Calculated properties

Formula & Method & Remark & Result \\
\hline
hexagonal CdSe(112̄0)/NdN(100) junction & r2SCAN+rVV10 with HSE06 band edges & 4f levels left out & valence offset (film less substrate) -0.56 eV; conduction offset (film less substrate) 0.40 eV \\
AlB2-type YSi₂(101̄1)/Pd₃S(110) interface & r2SCAN+rVV10 & - & work of separation 3.05 J/m²; shortest distance across 2.26 Å; contact potential -0.86 eV \\
AlPSb (Sb fraction 0.25)/Ge, (110) orientation, at the in-plane lattice constant of Ge & HSE06 with spin–orbit coupling & - & hole barrier from the first layer into the second -1.044 eV; calculated first layer's gap 1.540 eV; calculated second layer's gap 0.716 eV \\
PdSi(011)/Hf₃Ge₂(100) interface & r2SCAN+rVV10 & - & work of separation 3.23 J/m²; shortest distance across 2.40 Å; contact potential 1.46 eV \\
InAlAs₂(001)–Rh₂Si interface & r2SCAN with HSE06 band edges & this method failed a lab check: a barrier's change between two contacts on one III–V crystal; this method failed a lab check: a barrier's change between two nitrides or other such compounds on Si or Ge & electron barrier 0.61 eV; hole barrier 0.75 eV \\
Ru on amorphous ZrO2 & DFT (r2SCAN) & a learned potential made the glass; this method failed a lab check: effective work function on HfO₂ & effective work function 4.411 eV \\
PtS2 on MoSi2N4 & r2SCAN+rVV10 with HSE06 band edges & - & electron barrier from the lower sheet into the upper -0.681 eV \\
hexagonal Si₃N₄(112̄0)/tetragonal GeO₂(100) interface & r2SCAN+rVV10 & - & work of separation 1.86 J/m²; shortest distance across 1.61 Å; interface dipole 0.73 eV \\
In(101) on In2O3(0001) (corundum structure) & r2SCAN+rVV10 & this method failed a lab check: a work of adhesion's change between two substrates & work of separation 1.44 J/m²; work of adhesion (at most twice the metal's surface energy) 1.03 J/m²; contact angle 0 degrees \\
AlGaN (Al fraction 0.1875)/In₀.₀₆₂₅Al₀.₃₁₂₅Ga₀.₆₂₅N, (0001) orientation, at the in-plane lattice constant of GaN & HSE06 with spin–orbit coupling & - & electron barrier from the first layer into the second -0.023 eV; calculated first layer's gap 3.572 eV; calculated second layer's gap 3.471 eV \\
CuAlTe₂(103)/CuGaTe₂(103) junction, fit 2 & r2SCAN+rVV10 with dielectric-dependent hybrid r2SCAN band edges & not checked against measurements & valence offset (film less substrate) -0.33 eV; conduction offset (film less substrate) 0.77 eV \\
monolayer GaS on Ni(100) & r2SCAN+rVV10 & - & unrelaxed work of separation 1.255 J/m²; spacing 1.978 Å; work function of the contact 5.028 eV; change of vacuum level on adding the sheet -0.633 eV \\
NbSb₂(101̄)/Zr₃N₄(100) interface & r2SCAN+rVV10 & - & shortest distance across 1.90 Å; interface dipole 1.17 eV \\
crystalline Sc electrode on Al₂O₃ & DFT (r2SCAN) & a learned potential made the glass & work function of the parted electrode 3.499 eV; unrelaxed work of separation 4.524 J/m² \\
Cr(110) on a M′-fergusonite-structured YTaO₄(1̄11) substrate & r2SCAN+rVV10 with HSE06 band edges & - & electron barrier 1.19 eV \\
4H-SiC channel with an Al₀.₆Sc₀.₄O₁.₅ dielectric & r2SCAN with hybrid band edges & a learned potential made the glass; this method failed a lab check: barrier for electrons & electron barrier 0.941 eV \\